Computed values

According to r2SCAN+U, a (001)-oriented surface of Fe₂GeO₄ [Fd-3m] has a ΔE_H* (anion site) of -1.31 eV. At the r2SCAN level, a (111)-oriented surface of B20 FeSi shows a surface energy per unit area of 2.25 J m⁻². At the r2SCAN level, infinite-layer LaNiO₂ shows an elongation ratio of the Wulff shape of 1, an equilibrium morphology flatness of 1.29, a surface area fraction of the dominant form on the equilibrium crystal shape of 36 %, a ⟨γ⟩_Wulff of 1.19 J m⁻², an E_f of a 5 nm nanoparticle of -2.329 eV/atom and a sphericity Ψ of the equilibrium particle shape of 0.95. According to r2SCAN+U, double perovskite Ba₂MgWO₆ [Fm-3m] has a theoretical density of 7.19 g/cm^3 and a signed distance to the hull of all other phases (positive above) of -54 meV per atom.